First-principles data

Formula	Space group	Case	Functional	Remark	ω_max(Γ) [1/cm]
Pt2CdSe3	No. 164	-	PET-OMat-S (machine-learned potential)	without LO-TO splitting	224
NbWCo6	No. 187	-	MACE-MPA-0 (machine-learned potential)	without LO-TO splitting	265
YScInN3	I4mm	-1% biaxial strain in the (100) plane	DFT-PBE	without LO-TO splitting	576
LaCu2	No. 191	-	DFT-PBEsol	without LO-TO splitting	193